First-principles data

zirconium tin sulfide ZrSn3S8 (No. 164), bromine-for-sulfur substitution (Br_S) (site 4 of 4), 1 out of 24 / HSE06+D3(BJ) / calculated HOMO-LUMO gap: 0.000 eV
indium gallium antimonide In2Ga3Sb5 (No. 22) / TM / calculated HOMO-LUMO gap: 0.026 eV
lead cadmium tin selenide PbCdSn2Se4 (No. 47), neutral cadmium on the tin site (Cd_Sn), supercell size: 32 atoms / GGA-PBEsol / calculated HOMO-LUMO gap: 0.000 eV
magnesium silver tin selenide MgAg2SnSe4 (No. 82) / LDA / calculated HOMO-LUMO gap: 0.127 eV